{"formula": "ScVAsSe₂", "sg": "R3m", "xc": "r²SCAN+rVV10", "enthalpy of formation [eV atom⁻¹]": -1.1}
{"formula": "LaGeP₂", "sg": "P1", "xc": "r²SCAN+rVV10", "average volume per atom [A^3/atom]": 23}
{"formula": "SnS3", "sg": "P21/m", "xc": "r²SCAN+rVV10", "enthalpy of formation [eV atom⁻¹]": -0.3}
{"formula": "Na7CaTi8Te16", "sg": "P-3m1", "case": "double counting: fixed, bands: r2scan, kelvin: 600", "xc": "r²SCAN+DMFT at 600 K with a fixed double counting, paramagnetic", "DMFT spectral gap in the paramagnetic state [eV]": 0.0, "largest long-lived local moment along one axis in paramagnetic DMFT [μB]": 0.90, "largest DMFT instantaneous on-site magnetic moment (z component) [μB]": 1.68}
{"formula": "SrCa₂BiN₃", "sg": "Cmm2", "xc": "DFT (r2SCAN)", "ρ_calc [g/cm3]": 3.91, "energy relative to competing phases [meV per atom]": 69, "cohesive energy of the solid [eV atom⁻¹]": 4.03, "electronic DOS g(EF) [per eV per atom]": 0.09}
{"formula": "YFe₄Si₂", "sg": "Pnnm", "xc": "DFT (r2SCAN)", "ρ_calc [g/cm3]": 6.14, "energy relative to competing phases [meV per atom]": 31, "cohesive energy of the solid [eV atom⁻¹]": 4.98, "electronic DOS g(EF) [per eV per atom]": 0.42}
{"formula": "Hg₂Zn₃Te₅", "sg": "Cmc2₁", "xc": "r²SCAN+rVV10", "ρ_calc [g/cm3]": 6.72, "energy relative to competing phases [meV per atom]": 9, "cohesive energy of the solid [eV atom⁻¹]": 2.28}
{"formula": "Zr₂TiMo₄CrN₃", "sg": "P4/mmm", "xc": "DFT (PBEsol)", "bulk modulus B [GPa]": 270}
{"formula": "Bi₂Se₃", "sg": "C2/m", "xc": "G₀W₀@HSE06 with spin-orbit coupling", "signed inversion gap at the G0W0 level (negative when bands are inverted) [eV]": 0.90, "classification margin from one-shot GW [eV]": 0.90}
{"formula": "Sr₅GeAs₂", "sg": "Pnma", "xc": "DFT (r2SCAN)", "average volume per atom [A^3/atom]": 34}
{"formula": "Al₃Sn₂F₁₇", "sg": "P1̄", "xc": "DFT (r2SCAN)", "ρ_calc [g/cm3]": 3.48, "energy relative to competing phases [meV per atom]": 45, "cohesive energy of the solid [eV atom⁻¹]": 4.72}
{"formula": "GeTa2O7", "sg": "Ibam", "xc": "r²SCAN+rVV10", "calculated E_gap [eV]": 3.0}